* SbTe$_{2}$Se$_{3}$ (Pm): r2SCAN-L (remark: doubtful: the cell and its end members may not have kept one structure) energy of mixing from SbTe5 and SbSe5 in the P2/m structure -38.77 meV/atom